When Au$_2$Se$_4$O$_{11}$ (space group C2/c, No. 15) is calculated with r2SCAN, the mean Bader atomic volume of gold is 17.5 Å^3, the mean Bader atomic volume of selenium is 15.7 Å^3 and the mean Bader atomic volume of oxygen is 14.8 Å^3.
We ran r2SCAN+rVV10 on SnGeAsP (space group P3m1, No. 156) and found that its electric field gradient V$_{zz}$ at As is -3.08 ×10²¹ V/m², its asymmetry parameter of the electric field gradient at As is 0.00, its magnitude of C$_Q$(As) is 23.1 MHz, its position of the highest-frequency peak in the arsenic NQR spectrum is 11.6 MHz, its electric field gradient V$_{zz}$ at P is 3.12 ×10²¹ V/m² and its asymmetry parameter of the electric field gradient at P is 0.00.
We ran HSE06 on C11H19Cl2NO3RuS2 (space group P-1) and found that its calculated minimum direct energy gap is 2.24 eV and its calculated electronic band gap E$_g$ with SOC included is 2.17 eV.
When MnCo3C (space group Pm-3m, No. 221) is calculated with r2SCAN, the net magnetization is 1.54 μB per atom.